DFT results

C10H8Cl3N3OS (#2) | r2SCAN+rVV10 shifted to the HSE06 gap | refractive index at long wavelengths 2.01 | electronic permittivity 4.04 | refractive index at 589 nm 2.40 | birefringence at long wavelengths 0.703 | birefringence at 589 nm 1.452 | onset of direct absorption at 1 per μm 2.24 eV
Cs4As2O7 (#5) | r2SCAN shifted to the HSE06 gap | refractive index at long wavelengths 1.67 | electronic permittivity 2.78 | refractive index at 589 nm 1.69 | birefringence at long wavelengths 0.018 | birefringence at 589 nm 0.018 | Abbe number 51
NaLi2Sb3S6 (C2/m) | r2SCAN shifted to the HSE06 gap | refractive index at long wavelengths 3.10 | electronic permittivity 9.63 | refractive index at 589 nm 3.71 | birefringence at long wavelengths 0.314 | birefringence at 589 nm 0.774 | onset of direct absorption at 1 per μm 1.84 eV
RbTl2PuI6 (#146) | r2SCAN+rVV10 shifted to the HSE06 gap | refractive index at long wavelengths 1.94 | electronic permittivity 3.78 | refractive index at 589 nm 2.01 | birefringence at long wavelengths 0.021 | birefringence at 589 nm 0.024 | onset of direct absorption at 1 per μm 3.27 eV